Computed values

Ge(110), with one H on each top Ge atom, after replacing 0.7 H per nm² by Br, reaction H(surface) + 1/2 Br2(g) → Br(surface) + 1/2 H2(g), 1.36 nm² cell by r²SCAN+rVV10 (remark: this method missed its lab check on metals) → mean reaction energy (from zero up to this coverage) -1.44 eV